Computed values

NiPd (space group R-3m); PBEsol; density ρ: 10.76 g/cm³; mean NN distance: 2.590 Å; unit-cell edge length a: 2.655 Å; lattice parameter c: 12.53 Å; avg. NN distance at the Pd site (12 neighbors): 2.622 Å
ordered Al0.5In0.5N (space group P4/mmm, #123); PBE; density ρ: 6.392 g/cm³; mean NN distance: 2.225 Å; unit-cell edge length a: 3.148 Å; lattice parameter c: 4.450 Å; avg. NN distance at the Al site (6 neighbors): 2.226 Å
ordered HgSe0.5Te0.5 (space group P3m1, #156); PBEsol; density ρ: 7.923 g/cm³; mean NN distance: 2.701 Å; unit-cell edge length a: 4.477 Å; lattice parameter c: 7.337 Å; avg. NN distance at the Hg site (4 neighbors): 2.747 Å
ordered HfS1.75Te0.25 (space group R3m, #160); PBEsol; density ρ: 6.419 g/cm³; mean NN distance: 2.554 Å; unit-cell edge length a: 7.365 Å; lattice parameter c: 17.61 Å; avg. NN distance at the Hf site (6 neighbors): 2.571 Å